Computed values

With RPBE//r2SCAN+rVV10, we obtain for the etch step Cl(g) → Cl (on its neighbour Si), with none of the surface's bonds parted (the first reaction of Cl• near the Si-Si back bond of (*Si)2SiF2; once the site has reacted with 1 F2) on Si(100)-(2×1), with one F on each dimer atom (1.18 nm² cell) (remark: r2SCAN+rVV10 missed its lab check on barriers; a barrierless path may exist; a lower path may exist; another bond may react more easily; its electronic state is in doubt; semilocal DFT tends to lower or remove radicals' barriers; the etchant has already bound at the start; the path was followed in a higher electronic state; the saddle covers only part of the step; the saddle may be that of another motion) an activation energy of the reverse reaction of 0.09 eV.
With r2SCAN+rVV10, we obtain for an O vacancy near the interface of amorphous HfO2 on amorphous SiO2 (model 2) (1.0 Å into the amorphous HfO2 from interface 1, total charge 0, reaction: the O vacancy + H2 → 2 H on its cations) (remark: one path at one site in one model; the H2 is bound to the site; not checked against measurements) a reverse reaction barrier of 1.31 eV.